DFT results

1. gallium zinc oxide (amorphous, 1 Ga per 5 Zn), O atom (bonded to 4 Zn at 1.93 to 2.04 Å), defect-free quenched configuration #5: r2SCAN (remark: such values missed their lab check; a learned potential made the glass) quadrupole coupling C_Q of ¹⁷O 1.70 MHz, field-gradient asymmetry η 0.32
2. *SiH4 + *Cl → *SiH3 + *HCl on tetragonal MoSi2(112), Si-terminated, with 4.8 Cl/nm² preadsorbed, 1.24 nm² surface supercell: rev-vdW-DF2 (remark: the surface itself rearranges; the layer rearranges into a higher form than its reference, and a lower one may exist) Si-H distance in the transition state (breaking bond) 1.81 Å, H-Cl distance in the transition state (forming bond) 1.68 Å, magnitude of the transition state's imaginary frequency (rigid slab) 798 cm-1, net Bader charge on the adsorbate in the transition state -0.27 e, zero-point correction to the forward barrier -0.10 eV
3. surface reaction BH3_ads → BH2_ads + H_ads on Ru(0001) with 6.9 × 10¹⁴ cm⁻² of preadsorbed Cl, 1.02 nm² surface supercell: optB88-vdW//rev-vdW-DF2 (remark: the same calculation in rev-vdW-DF2 missed its lab check on clean surfaces' barriers; the saddle has no imaginary mode on a rigid slab; the saddle is mainly another motion than the bond's breaking) activation barrier from the adsorbed reactant 0.14 eV, reverse activation barrier from the separately adsorbed products 0.40 eV, energy of the transition state less that on the clean surface, both relative to the gas 1.20 eV
4. InMe3 adsorbed on α-quartz SiO2(0001) with 9.7 F per nm², undissociated, 0.70 molecules/nm²: r2SCAN+rVV10 shortest nonbonded distance from adsorbate In to surface F 2.80 Å
5. 4H-SiC, iridium-for-silicon substitution, 4H polytype, charge -1, spin 1, on the hexagonal site of Si, about Cs symmetry, nucleus: C with 4 Si at 1.87 to 1.89 Å, 4.77 Å from the atom with the most spin, mean of 2 alike: HSE06 (remark: the ground state is unsure) isotropic ¹³C hyperfine coupling a 11.0 MHz, axial ¹³C hyperfine coupling b (A∥ = a + 2b) 0.85 MHz, net spin on the atom (in its Voronoi cell) 0.018 electrons, net s spin on the atom (in its PAW sphere) 0.003 electrons, net p spin on the atom (in its PAW sphere) 0.009 electrons
6. interstitial N at the coincidence interface of C54 TiSi2(001) with N-terminated TiN(111), lowest-energy site, 1.38 nm² per solute atom, 7:19 surface-cell supercell match, 4.2° in-plane twist, strain of -3.1% and -3.6% applied to TiN, a < b < c: r2SCAN (remark: an idealized interface, with no sites tried inside the TiN) shortest N-Si distance from the solute 1.80 Å, shortest N-Ti distance from the solute 2.24 Å, Bader charge of the N solute -2.35 e, Voronoi volume of the N solute 10.9 Å³
7. ordered Mg0.75Cd0.25Te in P-43m, No. 215, palladium-for-cadmium substitution, atomically ordered alloy: r2SCAN+rVV10 (remark: this charge state isn't settled) Bader charge of the Pd atom (defect charge +1) 0.04 e, Bader charge of the Pd atom (defect charge 0) 0.04 e
8. reaction Mo(N(CH3)2)4* → Mo(CH3NCH2)(N(CH3)2)3* + H* on Si-terminated Mo5Si3(110): harmonic transition-state theory on rev-vdW-DF2 (remark: this method missed its lab check on barriers) log10 of the forward rate constant in s⁻¹ (200 °C) 4.1, log10 of the forward rate constant in s⁻¹ (300 °C) 5.7, log10 of the forward rate constant in s⁻¹ (400 °C) 6.8, log10 of the backward rate constant in s⁻¹ (300 °C, per site at unit coverages) 2.1, log10 of the reaction probability per collision from the gas (300 °C) 0.0
9. gas-phase conversion of Ta(CH3)3(NH2)Cl to Ta(CH3)3(NH2)2 via protonolysis by NH3 with release of HCl: transition-state theory with Eckart tunneling on r2SCAN-D4//ωB97X-D3(BJ) (remark: the same calculation in ωB97M-V missed its lab check on rates; a lower saddle may exist) log10 of the rate constant in cm³ molecule⁻¹ s⁻¹ (100 °C, high-pressure limit) -23.2, log10 of the rate constant in cm³ molecule⁻¹ s⁻¹ (200 °C, high-pressure limit) -20.5, log10 of the rate constant in cm³ molecule⁻¹ s⁻¹ (300 °C, high-pressure limit) -19.0, log10 of the rate constant in cm³ molecule⁻¹ s⁻¹ (400 °C, high-pressure limit) -18.1
10. C in Fd-3m, No. 227, substitutional beryllium, -1 charge state, S = 1/2, near-C3v symmetry: HSE06 net spin on all the Be atoms 0.11 electrons, net spin on all the C atoms 0.89 electrons
11. breaking of the Ti-O bond in a cluster model of TiO2, Ti(OH)3-OTi(OH)3, by aqueous H2O2 along a pathway that preserves the latter's O-O bond, extra explicit waters: 3, etchant: 1 M, path: new group binds to the metal first: ωB97M-V/C-PCM//B3LYP-D4 (remark: this method missed its lab check; includes the metal's uptake of water; the metal may hold too few waters; forms with a further bridge, which can be much lower, were left out) Gibbs energy of the fourth transition state relative to the separated reactants (Ti-O breaks, 25 °C) 7.7 kJ/mol
12. the aqueous cleavage of the Si-O bond of SiH(CH3)2-OSiH3 (a cluster model of a silylated oxide or low-k film) by water (helped by H3PO4), 3 further explicit waters, etchant at 1 mol/L, associative path: ωB97M-V/SMD//B3LYP-D4 (remark: this method missed its lab check; the change with temperature is unreliable) Gibbs energy barrier at 80 °C (largest rise from the reactants or any minimum reached first) 105.1 kJ/mol, log10 of the Eyring rate per bond in s⁻¹ (80 °C, 1 mol/L of etchant) -2.7, Gibbs energy barrier at 160 °C (largest rise from the reactants or any minimum reached first) 120.8 kJ/mol, log10 of the Eyring rate per bond in s⁻¹ (160 °C, 1 mol/L of etchant) -1.6